Formula, Space group, Case, Functional, Remark, Result
"Pca2₁ HfO₂ with 6.25% Sr on cation sites, compensated by vacancies on 3.12% of O sites", -, "(001) film at -2% biaxial strain, one quasi-random Hf30Sr2O62 cell, single domain, axis 1 the long one and 3 along the polarization as counted from fluorite", r2SCAN+rVV10, -, e33^clamped-ion 0.56 C m⁻²; e33 (internal-strain contribution) -1.53 C m⁻²; clamped-ion elastic constant C33 442 GPa
gas-phase dissociative ionization e⁻ + GeMeCl3 → GeCl3⁺ + CH3 + 2 e⁻, -, -, ωB97M-V//ωB97X-D3(BJ), not checked against measurements, "E_th (thermochemical, 0 K) 11.83 eV"
gas-phase reaction InCl3(PH3) → InCl3 + PH3, -, -, a collision-limit estimate on CCSD(T)//PBE0-D3(BJ), not checked against measurements, upper bound on log10(k∞/s⁻¹) at 200 °C 9.6; upper bound on log10(k∞/s⁻¹) at 300 °C 10.9; upper bound on log10(k∞/s⁻¹) at 400 °C 11.8
Ru(0001) slab with an ordered (2×2) overlayer of O adatoms in threefold hcp positions (¼ monolayer), -, "Cl atom (in Cl4Si2; bonded to Si, and to Ru of the surface; Cl-Si 2.13 Å, Cl-surface Ru 2.55 Å) of reacted Si2Cl6 (split into Cl4Si2 (on O and Ru) and 2 × Cl (on Ru)), coverage 0.99 per nm²", PBEsol ΔSCF on r2SCAN+rVV10 geometries, not checked against measurements; other products may be lower, Cl 2p3/2 CLS vs. Si-bonded Cl in gas-phase Si₂Cl₆ (WF of the adsorbate-free surface added) -1.62 eV
HfSiO₄, I4₁/amd, "F incorporated on the O sublattice neighboring a Si vacancy (FO–VSi), charge -3, Cs symmetry, atom: the defect's F, with 2 Hf and 1 O as neighbours", r2SCAN, -, "Einstein wavenumber ν̃_E in the stiffest direction with the remaining atoms held fixed 494 cm⁻¹; Einstein wavenumber along the intermediate principal axis (all other atoms fixed) 347 cm⁻¹; ν̃_E (softest axis, all other atoms fixed) 188 cm⁻¹"
InGaZnO₄ (amorphous), -, "In atom (bonded to 6 O; 3.43 Å from the defect) at interstitial H (charge +1; as a hydroxyl; nearest metals Ga at 2.3 Å, Zn at 2.6 Å, In at 2.8 Å, In at 2.9 Å and In at 3.0 Å)", r2SCAN, "not checked against measurements; a learned potential made the glass; includes a lasting rearrangement of the glass; without the cell's charged background, about 0.2 eV higher per unit of positive charge; with the core hole its sign may differ", "ΔE_B(In 1s, initial state) with respect to the pristine-film In average -0.04 eV; In 1s binding energy shift in the initial-state approximation, relative to the same atom without the defect -0.07 eV"
a-Si₃N₄ with an areal density of 4.3 per nm² for NH₂ and 4.3 per nm² for NH, -, "reaction N-H* + Hf(NMe2)4 → N-Hf(NMe2)3* + HNMe2 (Hf(NMe2)4 = tetrakis(dimethylamido)hafnium) at a full inhibitor layer of trichloro(propyl)silane (bound by Si(nPr)Cl3 + H* → SiC3H7Cl2* + HCl; 2.6 per nm²), 1.16 nm² cell", optB88-vdW//r2SCAN+rVV10, not checked against measurements; its edge-sharing tetrahedra may be unusually reactive; one patch of a glass that a learned potential made; the separated products may be too high; the slab has a lower form, overall energy change of reaction from isolated reactants to isolated products -0.03 eV
amorphous Ga2O3, -, "O atom (bonded to 3 Ga; 3.26 Å from the defect) at an O vacancy holding one H (charge +1; as H on metal; the missing O was bonded to 3 Ga; nearest metals Ga at 1.9 Å, Ga at 2.2 Å, Ga at 2.3 Å, Ga at 3.3 Å and Ga at 3.7 Å)", r2SCAN, such values missed their lab check; a learned potential made the glass, ¹⁷O quadrupole coupling constant (C_Q) 4.79 MHz; quadrupolar asymmetry parameter η_Q 0.20